Calculated properties

According to TPSS, orthorhombic IrMo2ReTa4 in Pmmm, No. 47 (remark: doubtful: it includes the strain energy of another functional's geometry) has an alloy formation enthalpy from the Pmmm parent compounds Ta4Mo3Ir and Ta4Re3Ir of -36.56 meV per atom.